First-principles data

the (11-22) KCaCu2Sb2 surface [P-3m1] was studied in r²SCAN+rVV10, where its surface energy equals 0.8 J/m². the (110) Y5GeS4 surface [I4/m] was studied in PBEsol, where its surface energy equals 1.0 J/m². The (110) surface of TiNbRu2 [Pm-3m] was studied in r2SCAN, where its surface energy equals 2.3 J/m². the (11-20) LN-type zinc metastannate surface was studied in r2SCAN, where its surface energy equals 1.6 J/m². Within r²SCAN+rVV10, the (211) Ag2AuGe5P6 surface [I-42m] (remark: may be polar) is found to have a surface energy of 1.0 J/m². Within PBEsol, the (11-21) Nb4BAs3 surface [P63/mmc] is found to have a surface energy of 2.6 J/m². the (11-21) BeGaAsTe surface [P3m1] was studied in r²SCAN+rVV10 (remark: may be polar), where its surface energy equals 0.8 J/m². Within r²SCAN+rVV10, the (110) CdGa2SnP4 surface [I-42m] is found to have a surface energy of 0.9 J/m². the (230) Zn4Te3S surface [Pmn21] was studied in r2SCAN, where its surface energy equals 0.3 J/m². the (11-1) Ba3Al6Si2O16 surface [C2] was studied in r2SCAN, where its surface energy equals 1.3 J/m². Within r²SCAN+U, the (01-12) InMoO3 surface [R3c] (remark: may be polar) is found to have a surface energy of 1.4 J/m². The (021) surface of KVO3 [Pma2] was studied in r2SCAN, where its surface energy equals 0.3 J/m². The (110) surface of VRh3 [Pm-3m] was studied in r2SCAN, where its surface energy equals 2.8 J/m². Within r2SCAN, the (112) surface of TaNiRuB2 [Imm2] (no spin) is found to have a surface energy of 2.5 J/m². The (001) surface of Ag2HgGeS4 [I-42m] was studied in r2SCAN (remark: may be polar), where its surface energy equals 0.9 J/m². the (101) Ta3Os surface [P4/mmm] was studied in r2SCAN, where its surface energy equals 3.2 J/m². the (112) Na4Ag2O surface [I4/mmm] was studied in r2SCAN, where its surface energy equals 0.3 J/m². Within r2SCAN, the (011) Ca3Ag4I10 surface [P-1] is found to have a surface energy of 0.1 J/m². Within r2SCAN, the (0001) Li2Ga3N3H2 surface [R3m] (remark: may be polar) is found to have a surface energy of 0.9 J/m². the (110) Nb5GeSb2 surface [I4/mcm] was studied in r²SCAN+rVV10, where its surface energy equals 1.9 J/m². Within r2SCAN, the (20-21) CuAu2TaTe4 surface [P31] (remark: may be polar) is found to have a surface energy of 0.4 J/m². Within r²SCAN+rVV10, the (211) surface of Ba3GeO [Pm-3m] is found to have a surface energy of 0.6 J/m². the (31-1) barium selenite surface [Cc] was studied in r2SCAN, where its surface energy equals 0.3 J/m². the (110) K2InGaSn4 surface [Cc] was studied in r²SCAN+rVV10 (remark: may be polar), where its surface energy equals 0.6 J/m².